DFT results

| Compound | Space group | System | Method | Remark | γ_surf [J/m^2] | measured |
|---|---|---|---|---|---|---|
| (100)-oriented ordered In0.6Al0.4As0.4Sb0.6 surface | Imm2, no. 44 | 6.7 Å film | r2SCAN meta-GGA | doubtful: it includes the strain energy of another functional's geometry | 0.6 | - |
| (11-20)-oriented trigonal Ti2C surface | R-3m, no. 166 | 4.6 Å film | DFT (PBEsol) | - | 3.2 | - |
| (001)-oriented C54 TiSi2 surface | - | 12.7 Å film | PET-MAD-S 1.6 (machine-learned potential) | - | 1.9 | - |
| (11-20)-oriented C40 WSi2 surface | - | 5.3 Å film | DFT-LDA | doubtful: it includes the strain energy of another functional's geometry | 2.5 | - |
| (010)-oriented ordered Ga0.25Al0.75P0.25Sb0.75 surface | Cm, no. 8 | 10.6 Å film | DFT (PBEsol) | - | 0.6 | - |
| (100)-oriented NaFeAs surface | P4/nmm, no. 129 | 5.9 Å film | SevenNet-l3i5 (machine-learned potential) | - | 0.6 | - |
| Ti2Pt2GeSi | R3m | (11-20) surface, 6.2 Å film | DFT (PBEsol) | - | 2.2 | - |
| (11-20)-oriented WMo2N3 surface | P-6m2, no. 187 | 4.3 Å film | DFT (PBE) | doubtful: it includes the strain energy of another functional's geometry | 2.0 | - |
| (11-20)-oriented ordered AlP0.5Sb0.5 surface | R3m, no. 160 | 12.4 Å film | PBE+D3 | doubtful: it includes the strain energy of another functional's geometry | 0.7 | - |
| (100)-oriented Hf2Mo2CN surface | Cmmm, no. 65 | 7.0 Å film | DFT (PBE) | doubtful: it includes the strain energy of another functional's geometry | 2.2 | - |
| (100)-oriented ordered Si0.5Ge0.5O2 surface | P21, no. 4 | 4.3 Å film | r2SCAN meta-GGA | - | 0.6 | - |
| (001)-oriented InBi surface | P4/nmm, no. 129 | 5.0 Å film | MACE-MPA-0 (machine-learned potential) | - | 0.1 | - |
| wurtzite InN | P63mc | (11-20) surface, 5.4 Å film | DFT (PBE) | - | 1.3 | - |
| (001)-oriented TiGeO4 surface | P21/c, no. 14 | 4.9 Å film | CHGNet 0.3.0 (machine-learned potential) | doubtful | 0.6 | - |
| Fe3Ni2 | C2/m | (110) surface, 11.2 Å film | DFT (PBE) | doubtful: it includes the strain energy of another functional's geometry | 2.8 | - |
| (11-20)-oriented CsRbTiF6 surface | P3m1, no. 156 | 12.1 Å film | DFT (PBEsol) | - | 0.3 | - |
| (0001)-oriented Ni2In3 surface | P-3m1, no. 164 | 15.9 Å film | DFT (PBE) | doubtful: it includes the strain energy of another functional's geometry | 1.1 | - |
| (001)-oriented S surface | Cmmm, no. 65 | 15.5 Å film | DFT (PBE) | - | 0.0 | - |
| (11-20)-oriented ordered InP0.5As0.5 surface | R3m, no. 160 | 8.5 Å film | DFT-LDA | doubtful: it includes the strain energy of another functional's geometry | 0.7 | - |
| (11-20)-oriented W2CSi surface | P-6m2, no. 187 | 10.4 Å film | DFT (PBEsol) | - | 2.9 | - |
| (100)-oriented KIn2Ga2 surface | I4/mmm, no. 139 | 4.6 Å film | r2SCAN meta-GGA | doubtful: it includes the strain energy of another functional's geometry | 0.5 | - |
| Cu2Sb-type MnAlGe | P4/nmm | (100) surface, 5.8 Å film | DFT (PBEsol) | - | 1.7 | - |
| (10-10)-oriented hexagonal GaN surface | - | 11.0 Å film | LAK | doubtful: it includes the strain energy of another functional's geometry | 1.9 | - |
| (110)-oriented Ba2S3 surface | I41md, no. 109 | 8.3 Å film | optB88-vdW | doubtful: it includes the strain energy of another functional's geometry | 0.6 | - |
| (010)-oriented ordered TaAs1.5P0.5 surface | Cm, no. 8 | 10.0 Å film | revPBE | doubtful: it includes the strain energy of another functional's geometry | 1.6 | - |
| (100)-oriented ordered Sn0.5Ge0.5O2 surface | Cmmm, no. 65 | 6.5 Å film | SevenNet-l3i5 (machine-learned potential) | - | 0.8 | - |
| HfO2 | P42/nmc | (100) surface, 3.6 Å film | SevenNet-l3i5 (machine-learned potential) | - | 0.9 | - |
| (100)-oriented epsilon-Au3In surface | - | 9.4 Å film | DFT-LDA | - | 1.0 | - |
| (001)-oriented RuNiGe2 surface | P21/m, no. 11 | 6.3 Å film | DFT (PBE) | doubtful: it includes the strain energy of another functional's geometry | 1.5 | - |
| α-quartz SiO2 | P3121 | (0001) surface, 9.2 Å film | DFT (PBE) | - | 2.2 | SiO2 (quartz, P3121): mean surface energy 0.78 J/m² (powder) |
| (010)-oriented ordered NiGe0.5Si0.5 surface | P21/m, no. 11 | 6.8 Å film | r2SCAN meta-GGA | doubtful: it includes the strain energy of another functional's geometry | 1.7 | - |
| (001)-oriented PtGe2 surface | Pnnm, no. 58 | 7.3 Å film | DFT-LDA | doubtful: it includes the strain energy of another functional's geometry | 1.4 | - |